Computed values

Crystal; Space group; Method; Valence-band spin-splitting energy [meV]; Coefficient α of the SOC-induced valence-band spin splitting [eV Å]; Conduction band spin-splitting energy [meV]; Spin-splitting coefficient α for conduction electrons [eV Å]
Cs3Rb2Br5; C2/m, no. 12; r²SCAN with spin–orbit coupling; 0.00; 0.00; 0.00; 0.00